Calculated properties

When Rh3P3I5Cl (space group P31m) is calculated with HSE06+D3(BJ), the calculated band gap is 0.56 eV.